Q: What does r2SCAN50 give for Bi4Ca4O8I3Br in Cm (remark: doubtful: it includes the strain energy of another functional's geometry)?
A: The formation energy referenced to the Cmcm phases of CaBiO2I and CaBiO2Br is 2.915 meV/atom.